First-principles data

When a neutral missing chlorine atom (v_Cl) (3-fold site) in triclinic NaAgCl6 [P-1, No. 2] (supercell size: 32 atoms, reference: pure elements) is calculated with BEEF-vdW (remark: doubtful: it includes the strain energy of another functional's geometry), the ΔE_f is 0.65 eV.
When a neutral missing calcium atom (v_Ca) (next to 10 Ca and 2 Mg) in hexagonal Ca5Mg [P-62m, No. 189] (36-atom host supercell, Mg-rich regime) is calculated with r2SCAN, the ΔE_f is 1.03 eV.
We ran PBEsol on a neutral I vacancy (site 2 of 2) in Sn3Br2I4 [P-3m1] (36-atom cell, from the pure elements) (remark: doubtful: it includes the strain energy of another functional's geometry) and found that its ΔE_f is 2.47 eV.
We ran HSE06+D3(BJ) on a neutral Se vacancy (site 7 of 7) in In4Ga4Se7Te [P1] (32-atom cell, from the pure elements) (remark: doubtful: it includes the strain energy of another functional's geometry) and found that its ΔE_f is 3.00 eV.
When a neutral missing iridium atom (v_Ir) in orthorhombic TiIrO4 [Pmn21, No. 31] (supercell size: 48 atoms, reference: pure elements) is calculated with r2SCAN+D3(BJ)-ATM, the ΔE_f is 3.39 eV.
When a neutral missing platinum atom (v_Pt) in tetragonal BaPtSi3 [I4mm, No. 107] (supercell size: 25 atoms, reference: pure elements) is calculated with HSE06 (remark: doubtful: it includes the strain energy of another functional's geometry), the ΔE_f is 3.61 eV.
We ran r2SCAN on a neutral carbon interstitial (C_i) in tetragonal Y2AuZn3Ga4 [P-4m2, No. 115] (supercell size: 30 atoms, reference: pure elements) and found that its ΔE_f is 2.41 eV.
We ran r2SCAN on a neutral native antimony interstitial (Sb_i) in hexagonal Nb4GeC2Sb [P-6m2, No. 187] (supercell size: 32 atoms, reference: pure elements) (remark: doubtful) and found that its ΔE_f is 3.93 eV.